First-principles data

monoclinic Co16Ru47Ge [No. 8]; r²SCAN; volume 12.8 Å^3/atom
(11-23) rhombohedral LuScO2 surface [No. 166]; r²SCAN+rVV10; electron work function 3.08 eV
tetragonal YZn3Ga [No. 107]; r²SCAN; bulk elastic modulus 87 GPa
orthorhombic Ca2MnN3 [No. 64]; r²SCAN; volume 13.5 Å^3/atom
Hf9Mo4S [P63/mmc]; r²SCAN; shear modulus G 34 GPa; Young modulus 94 GPa
orthorhombic MnVO4 [No. 74], neutral Mn monovacancy, under manganese-rich conditions; r²SCAN+U; defect formation enthalpy ΔH_f 7.31 eV
tetragonal ScAuZn4 [No. 119]; r²SCAN; mass density 8.84 g cm⁻³; E_coh 2.50 eV atom⁻¹; DOS at E_F 0.299 per eV per atom
Zr6Ga2O [Fm-3m]; r²SCAN; computed band gap 0.00 eV